First-principles data

amorphous In2O3, one He atom, at one cell's bottleneck, in a ring of 4 In and 4 O atoms, centred 1.41 Å from the nearest atom of the undisturbed glass, closest contact He to In 2.17 Å, at the transition state
functional: r2SCAN+rVV10
remark: a learned potential made the glass; bonds of the glass change
He Bader charge: -0.04 e
greatest distance moved by any atom of the glass: 0.99 Å
glass strain energy: 0.62 eV

TiAlN2 (space group I41/amd), interstitial helium atom, another low site, He next to 1 Al and 2 N, 0.95 Å from the nearest ideal Al site
functional: r²SCAN
Bader charge on He: -0.11 e
Bader atomic volume of helium: 3.4 Å3

glassy GeO2, one He atom, at one cell's lowest site, centred 3.09 Å from the nearest atom of the undisturbed glass, closest contact He to O 3.08 Å, at rest
functional: r2SCAN+rVV10
remark: a learned potential made the glass
He Bader charge: -0.01 e
greatest distance moved by any atom of the glass: 0.03 Å
glass strain energy: 0.00 eV

TaC (space group Fm-3m), He at a vacancy trap on the Ta sublattice, He next to 6 C
functional: r²SCAN
Bader charge on He: -0.07 e
Bader atomic volume of helium: 5.0 Å3